We ran PBEsol+SOC on NiC2N2Se2 in C2/m and found that its maximum site-projected spin moment is 1.233 μ_B and its highest atom-resolved orbital moment m_L in absolute value is 0.099 μ_B.
When a ScZr2In3(100) slab in Cmmm (13.2 Å film) is calculated with DFT (PBEsol), the surface energy per unit area is 1.31 J/m2.
When a neutral aluminum monovacancy (next to 4 Ag and 6 Al) in YAg5Al7 in C2 (26-atom cell, from the pure elements) is calculated with r2SCAN meta-GGA, the E_form is 0.58 eV.
When La2Pd2Sn in P4/mbm is calculated with DFT (PBEsol), the average volume per atom is 23.8 Å^3/atom.
We ran DFT (PBEsol) on Hf2Ta6SiGe3 in C2 and found that its density of states N(E) averaged over approximately E_F ± 0.4 eV is 0.566 states/eV per atom and its mixing enthalpy with respect to Fmm2 HfTa3Si2 and Fmm2 HfTa3Ge2 is 0.623 meV per atom.
We ran r2SCAN+SOC on the (100) surface of La2Cu2O5 in Pbam (8.1 Å film) and found that its electron work function is 3.40 eV.
We ran r2SCAN meta-GGA on an YbPt2B(11-20) slab in P6_222 (6.2 Å film) and found that its electron work function is 3.87 eV.
When Cr substituting for V in VRu2Si in P4/mmm (1 in 8) is calculated with SevenNet-l3i5 (machine-learned potential) (remark: doubtful: it relaxed to a cell whose proportions differ from the given one's by over 8%), the energy of substitution is 0.26 eV.
When a Ca2MgO3(001) slab in Immm (9.8 Å film) is calculated with DFT-LDA, the ionization potential is 3.77 eV.
We ran DFT-LDA on a neutral tellurium monovacancy (site 2 of 3) in Ge5Te6 in C2/m (33-atom cell) and found that its density of states N(E) averaged over approximately E_F ± 0.4 eV is 0.358 states/eV per atom.
When In2GaTeSe2 in Cm is calculated with PET-OMat-S+D3(BJ) (machine-learned potential), the shear modulus (VRH average) is 14.68 GPa, the Young's modulus E in the Hill approximation is 37.23 GPa and the VRH Poisson's ratio is 0.268.
When a neutral H interstitial in ScIn2GaO6 in Cm (30-atom cell) is calculated with r2SCAN meta-GGA, the max. displacement of host atoms is 0.203 Å.
We ran MS0 on a tantalum-on-zinc substitution (site 2 of 8) in zinc sulfide (ZnS) in P3m1 (1 in 24) (remark: doubtful: the moment doesn't fit the electron count, so bands are partly filled on this k-mesh) and found that its total spin magnetic moment of the cell is 2.875 μ_B and its maximum site-projected spin moment is 1.556 μ_B.
We ran HISS on a V3Rh2(101) slab in I4/mmm (8.6 Å film) (remark: doubtful: it includes the strain energy of another functional's geometry) and found that its surface energy per unit area is 2.80 J/m2.
We ran HSE06 hybrid DFT on a bromine-on-selenium substitution (site 1 of 2) in Pb8S5Se3 in P2/m (1 in 6) and found that its calculated maximum bandgap in the neighbourhood of the Fermi energy is 0.757 eV and its calculated E_LUMO − E_HOMO is 0.000 eV.
When a (110) thin film of Pb3S2I2 (about 12 Å thick (on the ordered crystal's own axes), with Ge for the outermost Pb) is calculated with HSEsol, the calculated E_gap is 2.38 eV.
When Pt3Ag2 in R-3m is calculated with EAM (force field), the bulk modulus B_0 is 189 GPa.
We ran DFT (PBEsol) on ScAuAg in P4/mmm and found that its c33 is 223.7 GPa, its c44 is 58.26 GPa and its VRH Poisson's ratio is 0.320.
When a neutral silicon monovacancy in BaCuSi in P2_13 (24-atom cell, from the pure elements) is calculated with r2SCAN meta-GGA, the E_form is 1.33 eV.
We ran DFT-LDA on an iridium-on-platinum substitution in L12-ordered Fe3Pt (1 in 8) and found that its density of states N(E) averaged over approximately E_F ± 0.4 eV is 1.392 states/eV per atom, its spin polarisation in the vicinity of the Fermi level is -26.23 %, its total spin magnetic moment of the cell is 63.64 μ_B and its maximum site-projected spin moment is 2.530 μ_B.
We ran HSE06 hybrid DFT on the (001) surface of HfCoGe in Pnma (10.7 Å film) and found that its density of states N(E) averaged over approximately E_F ± 0.2 eV is 0.569 states/eV per atom.
When the (10-10) surface of Ca2Ag6Zn in P-3m1 (10.1 Å film) is calculated with MGGAC (remark: doubtful), the density of states N(E) averaged over approximately E_F ± 0.2 eV is 0.392 states/eV per atom.
We ran HSE06 hybrid DFT on Co2Cu3 in C2/m and found that its density of states N(E) averaged over approximately E_F ± 0.4 eV is 0.293 states/eV per atom, its spin polarisation in the vicinity of the Fermi level is -25.82 % and its maximum site-projected spin moment is 2.022 μ_B.
When KMnVF6 in P312 is calculated with HSE06 hybrid DFT, the maximum site-projected spin moment is 4.644 μ_B.